DFT results

SevenNet-0 (machine-learned potential) predicts that BaReF6 [R-3m, rhombohedral] (remark: without LO-TO splitting) has a highest zone-center phonon frequency of 584 cm-1.
PBEsol predicts that the (100) surface of AuInTe2 [P21, monoclinic] (13.7 Å film) has a surface energy of 0.10 J/m2.
HSE06+D3(BJ) predicts that a neutral vacancy on the Al sublattice in Ga3AlSe2S2 [P3m1, trigonal] (32-atom cell) has a calculated widest gap near the Fermi level of 1.234 eV, a calculated gap between filled and empty levels of 0.000 eV and a largest spin moment on one atom of 0.076 μB.
r2SCAN gives a Sc-for-Ti substitution in Ti2MoCo [Fm-3m, cubic] (1 in 16) a substitution energy of 1.06 eV.
r2SCAN gives Ag2SiS3 [Cmc21, orthorhombic] a mean electron effective mass of 0.24 m_e.
HSE06 predicts that the (100) surface of ordered GaP0.75Sb0.25 [I-42m, tetragonal] (11.2 Å film) has a calculated band gap of 0.40 eV.
r2SCAN predicts that V2CrC2 [Cmc21] (remark: doubtful) has a lattice constant b of 9.268 Å.
optB88-vdW gives Li6Sn2SiF18 [P3, trigonal] (remark: doubtful: it includes the strain energy of another functional's geometry) an energy of mixing from Li2SnF6 and Li2SiF6 in the P321 structure of 6.956 meV/atom.
TPSS gives the (11-20) surface of LaSeF [P63/mmc] (8.4 Å film) an electron affinity of 2.83 eV.
rev-vdW-DF2 gives Ag substituting for Si in orthorhombic PtSi [Pnma] (1 in 16) a density of states within about 0.4 eV of the Fermi level of 0.223 states/eV per atom.
r2SCAN predicts that CaMg2Cu2 [I4/mmm, tetragonal] has a lattice constant a of 4.193 Å, a lattice constant c of 11.62 Å, a density of 3.506 g/cm³, a mean distance to the nearest neighbour of 2.671 Å and a shortest distance between two atoms of 2.368 Å.
LDA gives the (001) surface of ZrNiSi [P4/nmm] (12.7 Å film) a work function of 3.31 eV.
r2SCAN gives Zr substituting for La in MgLaIr2Ge2 [P-3m1] (1 in 6) (remark: doubtful) a substitution energy of 3.18 eV.
r2SCAN gives the (100) surface of strontium hydride fluoride [P4/nmm, tetragonal] (14.3 Å film) an electron affinity of 0.60 eV.
PBEsol predicts that a (10-11)-oriented slab of aluminium (about 11 Å thick, with In for the outermost Al) has a mean distance to the nearest neighbour of 2.817 Å, a height between the outermost atoms of 10.13 Å and a distance from a replaced site to the nearest atom of the rest of the film of 2.894 Å.
r2SCAN predicts that a Sc-for-Sr substitution in cubic perovskite cesium strontium trifluoride (1 in 8) (remark: doubtful: the moment doesn't fit the electron count, so bands are partly filled on this k-mesh) has a net spin moment of the cell of 0.749 μB and a largest spin moment on one atom of 0.501 μB.
r2SCAN gives the (110) surface of Pb2HgO2Cl2 [C2/m, monoclinic] (3.7 Å film) an ionization energy of 5.99 eV.
PBEsol predicts that the (010) surface of Ga2AlPAs2 [Imm2, orthorhombic] (5.9 Å film) (remark: doubtful: the gap is so narrow that the bands may be crossed or inverted) has a calculated smallest direct gap of 0.631 eV.
r2SCAN predicts that perovskite bismuth indate [Pna21, orthorhombic] has a median energy of the optical transitions of 6.462 eV.
optPBE-vdW gives a Mg-for-Na substitution in NaAgF2 [R-3m, rhombohedral] (1 in 7) (remark: doubtful: it includes the strain energy of another functional's geometry) a substitution energy of -1.81 eV.
MACE-MPA-0 (machine-learned potential) gives a Se-for-S substitution (site 5 of 8) in CdHg2Zn5S8 [P3m1, trigonal] (1 in 24) a substitution energy of 0.09 eV.
PBEsol predicts that a neutral Ag-on-Cu antisite in AgCuIn4 [Cccm] (36-atom cell) has a density of states within about 0.4 eV of the Fermi level of 0.348 states/eV per atom.
r2SCAN gives a neutral H interstitial in Ta3TiC3Si [Cm] (24-atom cell) (remark: doubtful: this method may have relaxed the cell to another structure than the given one) a density of states within about 0.4 eV of the Fermi level of 0.282 states/eV per atom.
r2SCAN predicts that the (001) surface of V3Mo3Al [P-1, triclinic] (11.4 Å film) has a mean distance to the nearest neighbour of 2.543 Å, a distance between the film's outermost nuclei of 10.56 Å and a shortest distance between two atoms of 2.327 Å.
r2SCAN gives the (100) surface of Hf2TiCrN4 [I-4m2, tetragonal] (8.8 Å film) a surface energy of 1.31 J/m2.
HSE06 gives CaSe2O5 [C2/c] a lattice constant a of 8.221 Å, a lattice constant b of 11.61 Å and a lattice constant c of 6.310 Å.
r2SCAN predicts that a neutral vacancy on the Ti sublattice (site 3 of 3) in Zr3Ta2Ti3Si8 [Pm, monoclinic] (32-atom cell) has a mean outward shift of the defect site's first shell of neighbours of -0.052 Å and a largest shift of a host atom of 0.100 Å.
r2SCAN gives a Hf-for-Ti substitution in TiWAl6 [C2/m, monoclinic] (1 in 6) a density of states within about 0.4 eV of the Fermi level of 0.252 states/eV per atom.
SevenNet-0 (machine-learned potential) predicts that Y3Ir2In4 [P-6, hexagonal] has an elastic constant C44 of 21.89 GPa and a Poisson's ratio (Hill average) of 0.414.
r2SCAN+D3(BJ)+SOC gives the (001) surface of CaAs2 [Pnma, orthorhombic] (5.2 Å film) a work function of 3.47 eV.
HSE06 predicts that a neutral O self-interstitial in ordered Sn0.25Ge0.75O2 [C2/m, monoclinic] (36-atom cell, from the pure elements) has a formation energy of 3.50 eV.
PBEsol gives a Si-for-Ge substitution in Cu2CdGeSe2Te2 [C2, monoclinic] (1 in 4) a substitution energy of -0.16 eV.